{"formula": "an O vacancy with added NH near the interface of orthorhombic Hf0.5Zr0.5O2(100) on amorphous SiO2", "case": "0.3 Å into the orthorhombic Hf0.5Zr0.5O2 from interface 1", "xc": "HSE06 hybrid DFT", "remark": "one site in one model; a nearby site is lower; a lower state of another sort isn't counted; includes a wider rearrangement of the stack; its depth differs with its charge; not checked against measurements", "NH binding energy (positive = bound) vs. the free radical, charge state +2 before and after [eV]": 1.69}
{"formula": "O vacancy with added NH near the interface of monoclinic HfO2(001) on amorphous SiO2", "case": "d = 0.2 Å from interface 1 into m-HfO2", "xc": "HSE06 hybrid DFT", "remark": "one site in one model; the defect moves or rebonds away from this site; not checked against measurements", "NH binding energy (positive = bound) vs. the free radical, charge state +2 before and after [eV]": -0.36, "binding energy (positive if bound) relative to a free NH radical (Fermi level at the VBM of monoclinic HfO2) [eV]": -0.36, "binding energy (positive if bound) relative to a free NH radical (Fermi level at mid-gap of monoclinic HfO2) [eV]": 3.23}
{"formula": "O vacancy with added NH near the interface of Al2O3 on Al0.25Ga0.75N(0001)", "case": "amorphous Al2O3 on Al0.25Ga0.75N(0001) (Ga face), interface no. 1, 0.8 Å from the interface into the Al2O3", "xc": "HISS", "remark": "one site in one model; a nearby site is lower; a lower state of another sort isn't counted; a lower structure may be missing; not checked against measurements", "NH binding energy (positive = bound) vs. the free radical, charge state +2 before and after [eV]": 2.33, "E_bind (> 0 for bound) with respect to free NH•, EF at VBM(Al0.25Ga0.75N) [eV]": 2.33, "energy to remove the bound NH as a free radical, with EF at mid-gap of Al0.25Ga0.75N [eV]": 4.93}
{"formula": "O vacancy with added NH near the a-La2O3/a-SiO2 interface", "case": "within non-crystalline La2O3, 0.5 Å from interface no. 1", "xc": "HISS", "remark": "one site in one model; not checked against measurements", "NH binding energy (positive = bound) vs. the free radical, charge state +1 before and after [eV]": 4.85, "NH binding energy (positive = bound) vs. the free radical, charge state 0 before and after [eV]": 6.13, "binding energy EB w.r.t. an isolated NH radical (EF = (EC + EV)/2 in a-La2O3, positive means bound) [eV]": 6.13}
{"formula": "an O vacancy with added NH near the interface of amorphous Al2O3 on amorphous SiO2", "case": "0.6 Å into the amorphous Al2O3 from interface 1", "xc": "HISS", "remark": "one site in one model; a lower structure may be missing; not checked against measurements", "NH binding energy (positive = bound) vs. the free radical, charge state +2 before and after [eV]": 1.91, "binding energy EB relative to the NH radical in vacuum (electron chemical potential at the VBM of amorphous Al2O3, positive means bound) [eV]": 1.91, "binding energy EB w.r.t. an isolated NH radical (EF = (EC + EV)/2 in a-Al2O3, positive means bound) [eV]": 5.90}
{"formula": "O vacancy complexed with NH near the amorphous HfO2/monolayer WS2 interface", "case": "within non-crystalline HfO2, 1.1 Å from interface no. 1", "xc": "r2SCAN+rVV10", "remark": "one site in one model; not checked against measurements", "NH binding energy (positive = bound) vs. the free radical, charge state +1 before and after [eV]": 4.61}
{"formula": "O vacancy with added NH near the a-ZrO2/a-Al2O3 interface", "case": "within non-crystalline Al2O3, 0.1 Å from interface no. 1", "xc": "HISS", "remark": "one site in one model; includes a wider rearrangement of the stack; a lower structure may be missing; not checked against measurements", "NH binding energy (positive = bound) vs. the free radical, charge state +2 before and after [eV]": 1.83, "binding energy EB relative to the NH radical in vacuum (electron chemical potential at the VBM of amorphous ZrO2, positive means bound) [eV]": 1.83, "binding energy EB w.r.t. an isolated NH radical (EF = (EC + EV)/2 in a-ZrO2, positive means bound) [eV]": 3.45}